At the HSE06 (CP2K, on a learned potential's structure) level, Ge hopping along Si⁰-Si³⁺-O at a Si(110)/SiO2 interface, model D (entry 12: Si-Si 2.36 Å, Si-O-Si 127°) shows an energy difference for the hop (final minus initial) of 3.79 eV.
According to r2SCAN (our DFT code, on a learned potential's structure, mesh ang: 45), a (10-13) grain boundary in Ru with its roomy atom taken out has a segregation energy per point defect of -0.239 eV and a grain boundary excess energy of 2.697 J/m2.
At the HSE06 (VASP, on relaxed structures, arrangements: 3) level, O hopping along O-Si⁴⁺-O at a Si(001)/SiO2 interface, model B (around 12: Si-O-Si 138° and 133°) at +2.0% strain shows an energy difference for the hop (final minus initial) of -0.470 eV.
At the r2SCAN (our DFT code, on VASP's structure, spin orbit: False) level, Sb for Si in the film (site 22, with 5 Ti and 2 Si as neighbours) at a contact of amorphous Ti0.50Si0.50 on Si, wide sample 6 shows a dopant segregation energy referenced to the bulk of -0.45 eV and a shift in the Schottky barrier for electrons of -0.019 eV.